Simulation summary

With DFT-HSE06, we obtain for Hf$_{4}$Ir$_{4}$BiSb$_{3}$ (space group P$\bar{4}$3m) a heat of formation of -1.06 eV/atom. With PET-MAD-S 1.6 (machine-learned potential), we obtain for Rb$_{2}$NaZnF$_{6}$ (space group Fm$\bar{3}$m) a heat of formation of -2.68 eV/atom. With r²SCAN+SOC, we obtain for HfTiIr$_{2}$Cu$_{2}$Ga$_{2}$ (space group P$\bar{4}$m2) (remark: doubtful: it includes the strain energy of another functional's geometry) a heat of formation of -0.56 eV/atom. With DFT-PBEsol, we obtain for NaAlS$_{2}$ (space group P$\bar{4}$m2) a heat of formation of -1.15 eV/atom. With r²SCAN+rVV10, we obtain for Sc$_{2}$SiGeSe$_{6}$ (space group R3) (remark: doubtful: it includes the strain energy of another functional's geometry) a heat of formation of -1.17 eV/atom. With DFT-PBEsol, we obtain for Zr$_{6}$CdAg (space group Pm$\bar{3}$) a heat of formation of -0.10 eV/atom. With DFT (LDA), we obtain for WTaS$_{2}$Se$_{2}$ (space group P$\bar{6}$m2) a heat of formation of -0.87 eV/atom. Calculations on TiVMoTe$_{6}$ (space group Cm) with DFT-HSE06 (remark: doubtful: it includes the strain energy of another functional's geometry) yield a heat of formation of -0.45 eV/atom. Calculations on CdMgZn3STe4 (space group Cm) with DFT-r2SCAN yield a heat of formation of -0.71 eV/atom. Calculations on ordered Mg$_{0.5}$Zn$_{0.5}$Sr (space group Fm$\bar{3}$m) with MACE-MPA-0 (machine-learned potential) yield a heat of formation of -0.08 eV/atom. Calculations on ZrTiGe (space group P$\bar{6}$2m) with BLYP (remark: doubtful: it includes the strain energy of another functional's geometry) yield a heat of formation of -0.61 eV/atom. Calculations on NaLi$_{2}$VS$_{2}$Se$_{2}$ (space group Cmm2) with DFT (LDA) (remark: doubtful: it includes the strain energy of another functional's geometry) yield a heat of formation of -0.97 eV/atom. With rSCAN, we obtain for CaPtAl (space group P$\bar{6}$2m) a heat of formation of -0.98 eV/atom. With r²SCAN+D3(BJ), we obtain for Pb3Hg3S4Se2 (space group P3m1) (remark: doubtful: it includes the strain energy of another functional's geometry) a heat of formation of -0.36 eV/atom. Calculations on Hf2Sn (space group P63/mmc) with DFT-PBEsol yield a heat of formation of -0.36 eV/atom. Calculations on Rb$_{2}$SeI$_{4}$ (space group I4/mmm) with RPA@r²SCAN yield a heat of formation of -1.11 eV/atom.